Calculated properties

[r²SCAN+rVV10] a-HfO2 (6.7 OH/nm²), reaction O-[C5H13O2Si]* + Hf(MeCp)2Me(OMe) → O-Hf(MeCp)2(OMe)* + [C5H13O2Si]Me* (Hf(MeCp)2Me(OMe) = methoxo(methyl)bis(methylcyclopentadienyl)hafnium) at a full inhibitor layer of trimethoxy(propyl)silane (bound by Si(nPr)(OMe)3 + H* → SiC5H13O2* + CH4O; 2.5 per nm²), less one molecule per cell,, 1.19 nm² supercell (remark: a spectator ligand has slipped on or left its metal; an unconfirmed saddle; one patch of a glass that a learned potential made): reacting Si-C distance at the transition state = 2.49 Å, reacting Hf-O distance at the transition state = 2.29 Å, reacting Si-O distance at the transition state = 1.75 Å, reacting Hf-C distance at the transition state = 2.36 Å
[r²SCAN+rVV10] methylated amorphous SiO2 (a model of SiOCH), with 2.8 Si-CH3 and 1.4 OH per nm², reaction O-[C3H9Si]* + RuCpEt(CO)2 → O-Ru(C5H5)(CO)2* + [C3H9Si]Et (RuCpEt(CO)2 = dicarbonyl(cyclopentadienyl)(ethyl)ruthenium) at a full inhibitor layer of (dimethylamino)trimethylsilane (bound by SiMe3(NMe2) + H* → SiC3H9* + C2H7N; 0.7 per nm²), 1.45 nm² cell (remark: a spectator ligand has slipped on or left its metal; one patch of a glass that a learned potential made; the slab may have a lower form): reacting Si-C distance at the transition state = 2.45 Å, reacting Ru-O distance at the transition state = 2.19 Å, reacting Si-O distance at the transition state = 1.88 Å, reacting Ru-C distance at the transition state = 2.26 Å